Simulation summary

TlInSeCl6 (space group I-4) by r²SCAN => formation energy -0.76 eV per atom
ordered ScZn₀.₇₅Cd₀.₂₅Sn (space group Imm2) by N12 => formation energy -0.47 eV per atom
ordered Mg₀.₁₂₅Hg₀.₂₅Zn₀.₆₂₅S (space group P3m1) by PET-OMAD-S+D3(BJ) (machine-learned potential) => formation energy -0.77 eV per atom
CuNi3In4 (space group Im-3m) by MACE-MPA-0 (machine-learned potential) => formation energy -0.03 eV per atom
PbCdK₂O₄ (space group P2/m) by LDA (remark: doubtful: it includes the strain energy of another functional's geometry) => formation energy -1.49 eV per atom
Nb₂CSb MAX phase by optB88-vdW => formation energy -0.40 eV per atom
CrBa₂SbO₆ (space group Fm3̄m) by PBEsol => formation energy -2.28 eV per atom
Hf2ZrCN2 (space group I4/mmm) by r²SCAN => formation energy -1.68 eV per atom
InRb₂CsBr₂Cl₂ (space group P2/m) by r2SCAN+rVV10 => formation energy -1.86 eV per atom
La₃Se₂SF₃ (space group R32) by PBEsol => formation energy -3.02 eV per atom
WNbVC₃ (space group I4mm) by PBEsol => formation energy -0.32 eV per atom
ordered Al₀.₅In₀.₂₅Ga₀.₂₅N (space group Amm2) by PET-MAD-S 1.6+D3(BJ) (machine-learned potential) => formation energy -0.99 eV per atom
InGa₂N₂As (space group P3m1) by HSE06 (remark: doubtful: it includes the strain energy of another functional's geometry) => formation energy -0.04 eV per atom
WTiO4 (space group Imm2) by PBEsol => formation energy -2.35 eV per atom
BaAgAl3 (space group I4mm) by PET-OMAD-S (machine-learned potential) => formation energy -0.25 eV per atom
famatinite-type In₀.₇₅Ga₀.₂₅As (space group I4̄2m) by SOGGA11 => formation energy -0.18 eV per atom
TlCs₃F₄ (space group R3m) by r²SCAN => formation energy -2.62 eV per atom
ordered Mg₀.₇₅Cd₀.₂₅Ge₂ (space group R3̄m) by PBEsol => formation energy 0.00 eV per atom
Li₂B (space group R3̄m) by r²SCAN => formation energy -0.12 eV per atom
Ir₄LaSrGe₄ (space group Cmmm) by MACE-MPA-0 (machine-learned potential) => formation energy -0.71 eV per atom
TaOCl₂Br (space group C2/m) by rVV10 => formation energy -1.92 eV per atom
ZrSb₂O₆F₂ (space group P3̄m1) by r2SCAN+D3(BJ) => formation energy -2.08 eV per atom
ordered Cd₀.₂Mg₀.₈S₀.₂Se₀.₈ (space group I4̄m2) by r²SCAN => formation energy -1.36 eV per atom
InHf₂N (space group R3m) by HSE06 => formation energy -1.06 eV per atom
MnScLi₂Se₄ (space group P2/m) by HSE06 => formation energy -1.37 eV per atom
Cd₇S₃SeTe₃ (space group R3m) by PBEsol => formation energy -0.48 eV per atom
sinoite (disilicon dinitride oxide) by PBEsol => formation energy -1.77 eV per atom [expt.: formation enthalpy = -925 kJ/mol (sinoite, 298.15 K)]
Mg₆CdS₇ (space group R3m) by PET-MAD-S 1.6+D3(BJ) (machine-learned potential) => formation energy -1.60 eV per atom
Zr₂N (space group P3̄m1) by LAK => formation energy -1.29 eV per atom
Sn₃AlCa₂Ge₄ (space group Cm) by PET-MAD-S 1.6 (machine-learned potential) (remark: doubtful: it relaxed to a cell whose proportions differ from the given one's by over 8%) => formation energy -0.22 eV per atom
TaNbGe2Si2 (space group Amm2) by HSE06 (remark: doubtful: it includes the strain energy of another functional's geometry) => formation energy -0.36 eV per atom
Cu2Al3 (space group P-3m1) by r²SCAN => formation energy -0.20 eV per atom